First-principles data

| compound | symmetry | system | theory | remark | energy of formation [eV] |
|---|---|---|---|---|---|
| HfGeSi4N8 | I-4 | neutral H interstitial, 28-atom cell, from the pure elements | PET-OMat-S (machine-learned potential) | - | 0.62 |
| Nb2CN | R-3m | neutral Nb vacancy (V_{Nb}), 28-atom cell, chemical potentials of the pure elements | DFT (PBEsol) | - | 2.86 |
| TaMoS3Se | P3m1 | neutral Mo vacancy (V_{Mo}), 24-atom cell, chemical potentials of the pure elements | DFT (PBEsol) | doubtful: it includes the strain energy of another functional's geometry | 5.63 |
| WMoS3Te | P3m1 | neutral S vacancy (V_{S}) (site 1 of 3), 24-atom cell, chemical potentials of the pure elements | PET-OMat-S+D3(BJ) (machine-learned potential) | - | 3.53 |
| KFeSe2 | C2 | neutral Se vacancy (V_{Se}), 32-atom cell, chemical potentials of the pure elements | SevenNet-l3i5 (machine-learned potential) | - | 1.67 |
| TaNbAsP | Imm2 | neutral P vacancy, 36-atom cell, from the pure elements | r2SCAN meta-GGA | - | 4.67 |
| TiHf2C2N | I4mm | neutral Hf vacancy (V_{Hf}) (next to 5 C and 1 N), 30-atom cell, chemical potentials of the pure elements | RPBE | doubtful: it includes the strain energy of another functional's geometry | 6.92 |
| Y2PtZn | P4/mmm | neutral Y interstitial, 32-atom cell, from the pure elements | DFT (PBE) | - | 3.25 |